{"compound": "hydroxylated monoclinic HfO2(-111) surface (2.3 terminal OH/nm², 2.3 bridging OH/nm²)", "system": "Sb atom (in C4H12N2Sb; bonded to 2 N, and to O of the surface) of the adsorbed product of the step O-H* + Sb(NMe2)3 → O-Sb(NMe2)2* + HNMe2, θ = 0.76 nm⁻²", "method": "r2SCAN on r2SCAN+rVV10 geometries", "remark": "the product may have lower forms; less sure, as electrons probably drifted into a level that the hole pulls down", "atoms-in-molecules (AIM) charge on Sb with the core vacancy present and its charge counted [e]": 1.90, "ΔN_Bader of the adsorbate (core-hole state minus ground state, overestimates charge transfer)": 0.32}
{"compound": "α-cristobalite SiO2(101) with 4.9 single silanols per nm²", "system": "Sb atom (in I2Sb; bonded to 2 I, and to O of the surface) of the adsorbed product of the step O-H* + SbI3 → O-SbI2* + HI, coverage 0.61 per nm²", "method": "r2SCAN on r2SCAN+rVV10 geometries", "remark": "the product may have lower forms", "Bader atomic charge q(Sb) in the electronic ground state [e]": 1.49}
{"compound": "orthorhombic NiSi", "space_group": "No. 62", "system": "Sb_i migration, short axis b, intermediate axis a, long axis c", "method": "r2SCAN", "QB(Sb, TS) from Bader charge analysis [e]": 0.35, "Sb magnetic moment at the saddle point [μB]": 0, "V_rel (saddle point) [Å^3]": 30.1, "shortest Sb-Ni interatomic distance at the saddle point [Å]": 2.36, "shortest Sb-Si interatomic distance at the saddle point [Å]": 2.57}
{"compound": "cubic ScAl", "space_group": "No. 221", "system": "Sb_Al", "method": "r2SCAN", "Bader charge on Sb [e]": -1.80, "local magnetic moment on Sb [μB]": 0, "V_rel [Å^3]": 7.9, "nearest Sb–Sc separation [Å]": 2.95, "nearest Sb–Al separation [Å]": 3.46}
{"compound": "Sb interstitial in a-Ta4N5", "system": "atom relaxed after insertion at the largest voids, unweighted mean over sites", "method": "r2SCAN", "remark": "a learned potential made the glass", "net atomic charge of Sb at its resting site from Bader analysis [e]": -0.42, "Sb Bader volume at the local minimum [Å^3]": 24.3, "magnetic moment of Sb at its equilibrium site [μB]": 0, "nearest-neighbor distance of Sb in the relaxed structure [Å]": 2.55}